| crystal | system | functional | remark | result |
|---|---|---|---|---|
| fluorine substituting for oxygen in amorphous InGaZnO4 generated with a cooling rate of 3 K/ps | originally fourfold-coordinated O site, 2.02 Å to Zn, 2.07 Å to In, 2.10 Å to Zn, 2.12 Å to In | HSE06 (relaxed in HSE06) | a learned potential made the glass; not checked against measurements; one site in one model | O vacancy filling energy relative to ½F2 (q = 0 empty, q = +1 filled, EF at the CBM, negative if exothermic) -3.97 eV |
| fluorine incorporated in place of oxygen in an amorphous oxide of In, Ga and Zn in the atomic ratio 10:1:1 | at an O position whose bonds to In were 2.11, 2.18, 2.20 and 2.44 Å long before the defect was created | HSE06 | a learned potential made the glass; not checked against measurements; one site in one model | O vacancy filling energy relative to ½F2 (q = 0 empty, q = +1 filled, EF at the CBM, negative if exothermic) -4.92 eV; O vacancy filling energy relative to ½F2 (q = +2 empty, q = +1 filled, EF at the CBM, negative if exothermic) -4.31 eV |
| substitutional nitrogen impurity (N_O) in an amorphous oxide of In and Zn in the atomic ratio 1:2 | O site, d(O–Zn) = 2.02, 2.04 Å and d(O–In) = 2.09, 2.16 Å in the pristine structure | r2SCAN | a learned potential made the glass; not checked against measurements, and a related check on crystals missed; one site in one model; in a larger cell the conduction band may take its electrons | O vacancy filling energy relative to ½N2 (q = 0 empty, q = -1 filled, EF at the CBM, negative if exothermic) 1.23 eV; O vacancy filling energy relative to ½N2 (q = +2 empty, q = -1 filled, EF at the CBM, negative if exothermic) 2.04 eV |
| fluorine incorporated in place of oxygen in an amorphous oxide of In, Ga and Zn in the atomic ratio 5:1:6 | site mean | HISS | a learned potential made the glass; not checked against measurements | O vacancy filling energy relative to ½F2 (q = 0 empty, q = +1 filled, EF at the CBM, negative if exothermic) -4.38 eV |
| N on O's site in amorphous In-Ga-Zn oxide (In:Ga:Zn = 2:1:2) | at an O site originally bonded to Ga at 1.90 Å, Zn at 2.05 Å, Zn at 2.05 Å, Zn at 2.05 Å | DD-PBE0 | a learned potential made the glass; not checked against measurements, and a related check on crystals missed; one site in one model | O vacancy filling energy relative to ½N2 (q = 0 empty, q = -1 filled, EF at the CBM, negative if exothermic) -0.47 eV; O vacancy filling energy relative to ½N2 (q = +2 empty, q = -1 filled, EF at the CBM, negative if exothermic) -0.26 eV |
| F on O's site in amorphous In-Ga-Zn oxide (In:Ga:Zn = 3:1:2) | mean over sites | r2SCAN | a learned potential made the glass; not checked against measurements; the sites that gave a value needn't be typical | O vacancy filling energy relative to ½F2 (q = 0 empty, q = +1 filled, EF at the CBM, negative if exothermic) -4.79 eV; O vacancy filling energy relative to ½F2 (q = +2 empty, q = +1 filled, EF at the CBM, negative if exothermic) -4.35 eV |
| fluorine incorporated in place of oxygen in an amorphous oxide of In, Ga and Zn in the atomic ratio 3:2:1 | fourfold O site in the pristine host, with Ga at 1.97 Å and In at 2.12, 2.19 and 2.22 Å | DD-PBE0 | a learned potential made the glass; not checked against measurements; one site in one model | O vacancy filling energy relative to ½F2 (q = 0 empty, q = +1 filled, EF at the CBM, negative if exothermic) -4.50 eV; O vacancy filling energy relative to ½F2 (q = +2 empty, q = +1 filled, EF at the CBM, negative if exothermic) -5.05 eV |
| fluorine incorporated in place of oxygen in an amorphous oxide of In, Ga and Zn in the atomic ratio 1:1:2 | O site whose first coordination shell was Zn at 1.93, 2.01 and 2.11 Å plus In at 2.08 Å | DD-PBE0 | a learned potential made the glass; not checked against measurements; one site in one model | O vacancy filling energy relative to ½F2 (q = 0 empty, q = +1 filled, EF at the CBM, negative if exothermic) -3.19 eV; O vacancy filling energy relative to ½F2 (q = +2 empty, q = +1 filled, EF at the CBM, negative if exothermic) -4.91 eV |
| nitrogen incorporated in place of oxygen in an amorphous oxide of In, Ga and Zn in the atomic ratio 2:3:1 | first coordination shell of the O site before defect formation: Ga 1.86 Å, Zn 2.05 Å, In 2.10 Å, In 2.30 Å | r2SCAN | a learned potential made the glass; not checked against measurements, and a related check on crystals missed; one site in one model | O vacancy filling energy relative to ½N2 (q = 0 empty, q = -1 filled, EF at the CBM, negative if exothermic) 0.50 eV; O vacancy filling energy relative to ½N2 (q = +2 empty, q = -1 filled, EF at the CBM, negative if exothermic) 1.59 eV |
| substitutional fluorine impurity (F_O) in an amorphous oxide of In and Ga in the atomic ratio 1:2 | mean over 3 sites with 3 Ga around the replaced O | HSE06 | a learned potential made the glass; not checked against measurements | O vacancy filling energy relative to ½F2 (q = 0 empty, q = +1 filled, EF at the CBM, negative if exothermic) -4.55 eV; O vacancy filling energy relative to ½F2 (q = +2 empty, q = +1 filled, EF at the CBM, negative if exothermic) -4.39 eV |
| fluorine incorporated in place of oxygen in an amorphous oxide of In, Ga and Zn in the atomic ratio 4:1:1 | fourfold O site in the pristine host, with Ga at 1.98 Å and In at 2.11, 2.23 and 2.43 Å | r2SCAN | a learned potential made the glass; not checked against measurements; one site in one model | O vacancy filling energy relative to ½F2 (q = +2 empty, q = +1 filled, EF at the CBM, negative if exothermic) -4.30 eV |
| fluorine incorporated in place of oxygen in an amorphous oxide of In, Ga and Zn in the atomic ratio 1:3:6 | fourfold O site in the pristine host, with Ga at 1.87 Å and Zn at 1.97, 2.05 and 2.05 Å | HSE06 (relaxed in HSE06) | a learned potential made the glass; not checked against measurements; one site in one model; includes a lasting rearrangement of the glass | O vacancy filling energy relative to ½F2 (q = 0 empty, q = +1 filled, EF at the CBM, negative if exothermic) -4.55 eV; O vacancy filling energy relative to ½F2 (q = +2 empty, q = +1 filled, EF at the CBM, negative if exothermic) -4.69 eV |
| substitutional fluorine impurity (F_O) in an amorphous oxide of Ga and Zn in the atomic ratio 1:5 | at an O position whose bonds to Zn were 1.96, 2.00, 2.02 and 2.03 Å long before the defect was created | HISS | a learned potential made the glass; not checked against measurements; one site in one model | O vacancy filling energy relative to ½F2 (q = 0 empty, q = +1 filled, EF at the CBM, negative if exothermic) -3.77 eV; O vacancy filling energy relative to ½F2 (q = +2 empty, q = +1 filled, EF at the CBM, negative if exothermic) -5.73 eV |
| substitutional fluorine impurity (F_O) in an amorphous oxide of In and Ga in the atomic ratio 1:1 | O site whose first coordination shell was Ga at 1.89, 1.92 and 2.20 Å plus In at 2.16 Å | HISS | a learned potential made the glass; not checked against measurements; one site in one model | O vacancy filling energy relative to ½F2 (q = 0 empty, q = +1 filled, EF at the CBM, negative if exothermic) -4.25 eV; O vacancy filling energy relative to ½F2 (q = +2 empty, q = +1 filled, EF at the CBM, negative if exothermic) -4.65 eV |
| substitutional fluorine impurity (F_O) in an amorphous oxide of In and Ga in the atomic ratio 1:5 | at an O site with original Ga–O bond lengths of 1.84, 1.90 and 1.98 Å | HISS | a learned potential made the glass; not checked against measurements; one site in one model | O vacancy filling energy relative to ½F2 (q = 0 empty, q = +1 filled, EF at the CBM, negative if exothermic) -4.06 eV; O vacancy filling energy relative to ½F2 (q = +2 empty, q = +1 filled, EF at the CBM, negative if exothermic) -5.03 eV |
| substitutional nitrogen impurity (N_O) in an amorphous oxide of In and Zn in the atomic ratio 2:1 | at an O position whose bonds to In were 2.05, 2.10, 2.20 and 2.34 Å long before the defect was created | HSE06 (relaxed in HSE06) | a learned potential made the glass; not checked against measurements, and a related check on crystals missed; one site in one model | O vacancy filling energy relative to ½N2 (q = 0 empty, q = -1 filled, EF at the CBM, negative if exothermic) 2.31 eV; O vacancy filling energy relative to ½N2 (q = +2 empty, q = -1 filled, EF at the CBM, negative if exothermic) 3.87 eV |
| substitutional chlorine impurity (Cl_O) in an amorphous oxide of In and Ga in the atomic ratio 3:1 | at an O site with original In–O bond lengths of 2.06, 2.07 and 2.10 Å | HISS | a learned potential made the glass; not checked against measurements; one site in one model | O vacancy filling energy relative to ½Cl2 (q = 0 empty, q = +1 filled, EF at the CBM, negative if exothermic) -1.97 eV; O vacancy filling energy relative to ½Cl2 (q = +2 empty, q = +1 filled, EF at the CBM, negative if exothermic) -1.90 eV |
| F on O's site in amorphous In-Ga-Zn oxide (In:Ga:Zn = 5:1:3) | at an O site originally bonded to Ga at 1.79 Å, Zn at 1.88 Å, In at 2.10 Å | r2SCAN | a learned potential made the glass; not checked against measurements; one site in one model | O vacancy filling energy relative to ½F2 (q = 0 empty, q = +1 filled, EF at the CBM, negative if exothermic) -4.91 eV; O vacancy filling energy relative to ½F2 (q = +2 empty, q = +1 filled, EF at the CBM, negative if exothermic) -3.84 eV |
| substitutional nitrogen impurity (N_O) in an amorphous oxide of Ga and Zn in the atomic ratio 1:1 | original O-site coordination: 1 Ga + 2 Zn at 1.79, 1.90 and 1.95 Å, respectively | HSE06 (relaxed in HSE06) | a learned potential made the glass; not checked against measurements, and a related check on crystals missed; one site in one model | O vacancy filling energy relative to ½N2 (q = 0 empty, q = -1 filled, EF at the CBM, negative if exothermic) 0.06 eV; O vacancy filling energy relative to ½N2 (q = +2 empty, q = -1 filled, EF at the CBM, negative if exothermic) -1.78 eV |
| nitrogen incorporated in place of oxygen in an amorphous oxide of In, Ga and Zn in the atomic ratio 1:4:1 | where the host O atom was bonded to Zn at 1.96 and 1.98 Å, to Ga at 2.02 Å and to In at 2.17 Å | HSE06 | a learned potential made the glass; not checked against measurements, and a related check on crystals missed; one site in one model | O vacancy filling energy relative to ½N2 (q = 0 empty, q = -1 filled, EF at the CBM, negative if exothermic) -0.28 eV; O vacancy filling energy relative to ½N2 (q = +2 empty, q = -1 filled, EF at the CBM, negative if exothermic) -0.63 eV |
| substitutional nitrogen impurity (N_O) in an amorphous oxide of Ga and Zn in the atomic ratio 1:2 | at an O position whose bonds measured 1.83 and 1.85 Å to Ga and 1.99 Å to Zn before the defect was introduced | HISS | a learned potential made the glass; not checked against measurements, and a related check on crystals missed; one site in one model | O vacancy filling energy relative to ½N2 (q = 0 empty, q = -1 filled, EF at the CBM, negative if exothermic) -1.32 eV; O vacancy filling energy relative to ½N2 (q = +2 empty, q = -1 filled, EF at the CBM, negative if exothermic) -3.64 eV |
| substitutional nitrogen impurity (N_O) in an amorphous oxide of In and Zn in the atomic ratio 5:1 | original O-site coordination: 1 Zn + 2 In at 1.90, 2.09 and 2.22 Å, respectively | HSE06 (relaxed in HSE06) | a learned potential made the glass; not checked against measurements, and a related check on crystals missed; one site in one model | O vacancy filling energy relative to ½N2 (q = 0 empty, q = -1 filled, EF at the CBM, negative if exothermic) 0.39 eV; O vacancy filling energy relative to ½N2 (q = +2 empty, q = -1 filled, EF at the CBM, negative if exothermic) 3.31 eV |
| F on O's site in amorphous In-Ga oxide (In:Ga = 2:1) | at an O site originally bonded to Ga at 1.86 Å, Ga at 1.94 Å, In at 2.26 Å | HSE06 (relaxed in HSE06) | a learned potential made the glass; not checked against measurements; one site in one model | O vacancy filling energy relative to ½F2 (q = 0 empty, q = +1 filled, EF at the CBM, negative if exothermic) -5.14 eV; O vacancy filling energy relative to ½F2 (q = +2 empty, q = +1 filled, EF at the CBM, negative if exothermic) -3.63 eV |
| F on O's site in amorphous In-Ga-Zn oxide (In:Ga:Zn = 1:3:2) | at an O site originally bonded to Ga at 1.84 Å, Ga at 1.85 Å, Zn at 1.99 Å | HSE06 | a learned potential made the glass; not checked against measurements; one site in one model | O vacancy filling energy relative to ½F2 (q = 0 empty, q = +1 filled, EF at the CBM, negative if exothermic) -3.63 eV; O vacancy filling energy relative to ½F2 (q = +2 empty, q = +1 filled, EF at the CBM, negative if exothermic) -4.60 eV |
| O-site N dopant in a-In2O3 | at an O position whose bonds to In were 2.12, 2.13, 2.26 and 2.36 Å long before the defect was created | DD-PBE0 | a learned potential made the glass; not checked against measurements, and a related check on crystals missed; one site in one model | O vacancy filling energy relative to ½N2 (q = 0 empty, q = -1 filled, EF at the CBM, negative if exothermic) 0.67 eV; O vacancy filling energy relative to ½N2 (q = +2 empty, q = -1 filled, EF at the CBM, negative if exothermic) 0.57 eV |